Crystal; Space group; System; Theory; Remark; Work function Φ [eV]
Fe2Co3Ge; P-3m1; (10-10) surface, 3.4 Å film; r²SCAN; -; 3.9
Sc5Si2Te2; -; slab cut parallel to the (001) plane, about 11 Å thick, orientation given in the ordered crystal's axes, with yttrium in place of the outermost scandium; HISS; -; 2.5
MgO8Pt3; R-3m, #166; 2D sheet, 2-layer stack; r2SCAN+D3(BJ); -; 7.6
Ag8MgSn2 (110); C2/m, #12; film 3.9 angstroms in thickness; GGA-PBEsol; -; 4.5
NbPtSi (001); Pnma, #62; film 11.0 angstroms in thickness; r²SCAN; -; 4.5
AgY4Zn (110); P4/mmm, #123; film 5.0 angstroms in thickness; GGA-PBEsol; -; 3.1
disilicon carbide (100); I-4m2, #119; film 4.9 angstroms in thickness; GGA-PBEsol; -; 5.1
Ag2Au2La (100); I4/mmm, #139; film 6.0 angstroms in thickness; GGA-PBEsol; -; 3.7
Al3Ge2Sc2; -; slab cut parallel to the (100) plane, about 10 Å thick, orientation given in the ordered crystal's axes, with gallium in place of the outermost aluminum; HSE; -; 4.1
LaSSeY (11-20); R3m, #160; film 4.0 angstroms in thickness; mBEEF; -; 2.7
BMn2Rh6 (111); Fm-3m, #225; film 17.9 angstroms in thickness; GGA-PBEsol; -; 5.1
MnPt6Zn5 (010); Cmmm, #65; film 18.1 angstroms in thickness; GGA-PBEsol; not the ground state; 4.8
Ca3Sn (0001); P63/m, #176; film 11.0 angstroms in thickness; r²SCAN; -; 3.1
BaGePd2 (11-20); R-3m, #166; film 8.7 angstroms in thickness; rMS-RPBEl; -; 3.0
Ga4Rh (001); P-421c, #114; film 13.0 angstroms in thickness; HSE12; -; 4.6
Au3Sb2 (010); Pbam, #55; film 8.4 angstroms in thickness; GGA-PBEsol; -; 4.5
Al5Pd2Zr (100); I4/mmm, #139; film 8.2 angstroms in thickness; optB88-vdW; -; 4.4
Bi4Sb2SeTe8; -; Si_Sb center in a sheet, on 1 of 4 sublattice sites; GGA-PBEsol; -; 4.9
Al7Ti3 (110); C2/m, #12; film 11.2 angstroms in thickness; SCAN+rVV10; -; 4.1
Ag3Al2Cu; -; slab cut parallel to the (110) plane, about 9 Å thick, orientation given in the ordered crystal's axes, with platinum in place of the outermost silver; GGA-PBEsol; doubtful; 4.6
NbRhZr2 (110); P4/mmm, #123; film 11.6 angstroms in thickness; r2SCAN+SOC; -; 4.0
LaNi4Zn2 (101); I4/mmm, #139; film 11.7 angstroms in thickness; HSE; -; 4.4
Hf2SiZn; -; slab cut parallel to the (010) plane, about 9 Å thick, orientation given in the ordered crystal's axes, with mercury in place of the outermost zinc; r²SCAN; -; 4.3
Al4Fe7Ga (10-10); P-3m1, #164; film 3.5 angstroms in thickness; PBEsol+SOC; -; 4.2
Au2Cu3Pt2 (010); P-1, #2; film 10.7 angstroms in thickness; GGA-PBEsol; -; 5.3
CLa6N2 (110); P-1, #2; film 9.3 angstroms in thickness; r²SCAN; doubtful: the cells may differ in a second way, such as a distortion that only some of them made, so their differences needn't come from the stated change; 2.6
Ag2Ca3 (100); P4/mbm, #127; film 12.0 angstroms in thickness; r²SCAN; -; 2.9
AlRuZr (10-10); P-62m, #189; film 14.7 angstroms in thickness; HSE12s; -; 3.9
Pt3Rh5 (110); P4/mmm, #123; film 5.7 angstroms in thickness; GGA-PBEsol; -; 5.3
AlHf4Ni (101); P4/mcc, #124; film 6.1 angstroms in thickness; SOGGA; -; 3.8
C3Ti2W2 (110); C2/m, #12; film 8.7 angstroms in thickness; GGA-PBEsol; -; 3.4
Hf2InMo (110); P4/mmm, #123; film 4.8 angstroms in thickness; MGGAC; -; 4.6